Calculated properties

DFT (PBE) gives MgLaYO4 (space group I4mm) a lattice parameter a of 3.867 angstrom, a cell length c of 12.20 angstrom, a density of 5.753 g/cm3 and an average nearest-neighbor distance of 2.080 angstrom.
DFT (PBE) predicts that tantalum niobium vanadium carbide (Ta₂NbVC₃) (space group R3m, #160) has a near-Fermi-level density of states (DOS, window half-width ≈ 0.2 eV) of 0.434 states/eV per atom.
HSEsol gives EuSrAsI (space group R3m) (+6.75% shear strain between [1-100] and [0001]) a magnetic moment per atom of 1.75 Bohr magnetons per atom.
GW (G₀W₀@LDA) gives Be2YN2Cl (space group P-6m2) (on the lattice of Be2ScN2Cl) a calculated minimum vertical band gap of 3.082 eV.